Calculated properties

K2Zn2STe2 (C2/m) by r2SCAN+D4 -> mean electron mass 0.32 m_e
ordered Cs0.5Na0.5MgBi (No. 99) by r²SCAN -> mean electron mass 0.10 m_e
Ca3BrCl5 (No. 38) by HSE06 -> mean electron mass 0.87 m_e
K2PdF3Br (No. 38) by AM05 (remark: doubtful) -> mean electron mass 1.30 m_e
AgCuAl2O4 (No. 187) by r2SCAN+rVV10 -> mean electron mass 0.79 m_e
ordered LaInSe2.5S0.5 (No. 8) by r2SCAN+D3(BJ) -> mean electron mass 0.22 m_e
RbK4CuSb2 (No. 166) by PBEsol+D4+SOC -> mean electron mass 0.19 m_e
Cs2ZrBr5I (No. 107) by r²SCAN (remark: doubtful) -> mean electron mass 1.65 m_e